{"formula": "α-NaFeO2-type SrHfN₂", "sg": "R3̄m", "xc": "r2SCAN+rVV10", "smallest cell that fits Si(001) within 2% [Å²]": 177, "strain at the best simple match to Si(001) [%]": 15.4}
{"formula": "cadmium aluminum bismuth telluride CdAlBiTe", "sg": "R3m", "xc": "r2SCAN meta-GGA", "smallest cell that fits Si(001) within 2% [Å²]": 178, "strain at the best simple match to Si(001) [%]": 9.5}